Calculated properties

formula	symmetry	case	functional	remark	result
Ni1 Pd1	R-3m, No. 166	-	r²SCAN	-	near-Fermi-level density of states (DOS, window half-width ≈ 0.4 eV) 0.746 states/eV per atom; spin polarisation near the Fermi level -57.89 %; highest spin magnetic moment among all atomic sites 1.013 μB
Ir2 Si2 Zn1	P-3m1, No. 164	-	r²SCAN+rVV10	-	near-Fermi-level density of states (DOS, window half-width ≈ 0.4 eV) 0.288 states/eV per atom
N5 Nb3 Ta2	P-6m2, No. 187	neutral antisite Nb on the Ta sublattice (NbTa), simulation box of 40 atoms	PBEsol	-	near-Fermi-level density of states (DOS, window half-width ≈ 0.4 eV) 0.105 states/eV per atom
Hf1 Mo1 N2	P-6m2, No. 187	-	PBEsol	-	near-Fermi-level density of states (DOS, window half-width ≈ 0.4 eV) 0.539 states/eV per atom
B2 YZn	-	-	PBEsol	-	near-Fermi-level density of states (DOS, window half-width ≈ 0.4 eV) 0.915 states/eV per atom
Sb1 Ti3	Pm-3n, No. 223	Pb substituting for Sb (PbSb), substituted fraction x = 1/8	BLYP	-	near-Fermi-level density of states (DOS, window half-width ≈ 0.4 eV) 1.474 states/eV per atom
C1 Ge1 Si2	Cm, No. 8	-	LDA	-	near-Fermi-level density of states (DOS, window half-width ≈ 0.4 eV) 0.118 states/eV per atom
C3 Nb1 Ta5	Cm, No. 8	vanadium substituting for Ta (site 1 of 5), with 20% vanadium	revTPSS	-	near-Fermi-level density of states (DOS, window half-width ≈ 0.4 eV) 0.382 states/eV per atom
Nb1 Se2	-	As substituting for Se (AsSe) in a sheet, with 12.5% arsenic	PBE	-	near-Fermi-level density of states (DOS, window half-width ≈ 0.4 eV) 0.763 states/eV per atom
GeSi7	R3	neutral Si-on-Ge antisite, 32-atom cell	MS2	-	near-Fermi-level density of states (DOS, window half-width ≈ 0.4 eV) 0.066 states/eV per atom
hcp Y	P63/mmc, No. 194	neutral Y interstitial (Y_i), simulation box of 36 atoms	PBEsol	-	near-Fermi-level density of states (DOS, window half-width ≈ 0.4 eV) 1.524 states/eV per atom
P2 Ru1 W1	Pmn21, No. 31	Zr substituting for W (ZrW), with 12.5% zirconium	PBEsol	-	near-Fermi-level density of states (DOS, window half-width ≈ 0.4 eV) 0.625 states/eV per atom
Ge1 Nb1 Si1 Ti1	Cm, No. 8	Ta substituting for Ti (TaTi), substituted fraction x = 1/8	PBE	-	near-Fermi-level density of states (DOS, window half-width ≈ 0.4 eV) 0.535 states/eV per atom
Ag1 Au1	P4/mmm, No. 123	-	PBE	-	near-Fermi-level density of states (DOS, window half-width ≈ 0.4 eV) 0.254 states/eV per atom; Hill-averaged shear modulus G_H 25.99 GPa; modulus of elasticity (Hill average) 72.27 GPa
fcc Ca	Fm-3m	-	LDA	-	near-Fermi-level density of states (DOS, window half-width ≈ 0.4 eV) 1.222 states/eV per atom; Drude plasma energy ħω_p averaged over directions 4.065 eV; directionally averaged resistivity–mean free path product 11.56 10⁻¹⁶ Ω m²
C2 Nb1 Ta1	P3m1, No. 156	Sn substituting for Ta (SnTa), substituted fraction x = 1/9	LAK	-	near-Fermi-level density of states (DOS, window half-width ≈ 0.4 eV) 0.560 states/eV per atom
Si7 Sn1	P3m1, No. 156	neutral vacant Si site (VSi) (site 1 of 7), simulation box of 32 atoms	PBEsol	-	near-Fermi-level density of states (DOS, window half-width ≈ 0.4 eV) 0.169 states/eV per atom
In1 Li2 Pd1	F-43m, No. 216	-	vdW-DF-C09	doubtful	near-Fermi-level density of states (DOS, window half-width ≈ 0.4 eV) 0.370 states/eV per atom
Al1 Si2 Y2	C2/m, No. 12	As substituting for Si (AsSi), substituted fraction x = 1/14	r²SCAN	-	near-Fermi-level density of states (DOS, window half-width ≈ 0.4 eV) 0.367 states/eV per atom
Hf1 Nb2 O8 V1	P2/m, No. 10	-	PBEsol	-	near-Fermi-level density of states (DOS, window half-width ≈ 0.4 eV) 0.371 states/eV per atom; spin polarisation near the Fermi level 57.89 %; highest spin magnetic moment among all atomic sites 1.874 μB
Co1 Fe1 Ni1	I4mm, No. 107	Ga substituting for Fe (GaFe), substituted fraction x = 1/9	PBE	-	near-Fermi-level density of states (DOS, window half-width ≈ 0.4 eV) 1.074 states/eV per atom; spin polarisation near the Fermi level -59.21 %; total spin moment per cell 40.42 μB; highest spin magnetic moment among all atomic sites 2.598 μB
Al6 Zn1	R-3m, No. 166	neutral vacant Al site (VAl) (site 1 of 3), simulation box of 28 atoms	PBE	-	near-Fermi-level density of states (DOS, window half-width ≈ 0.4 eV) 0.392 states/eV per atom
BaFe2Al9	P6/mmm	-	MS2	doubtful	near-Fermi-level density of states (DOS, window half-width ≈ 0.4 eV) 0.507 states/eV per atom
Au1 Mg3	P63/mmc, No. 194	-	PBEsol	-	near-Fermi-level density of states (DOS, window half-width ≈ 0.4 eV) 0.305 states/eV per atom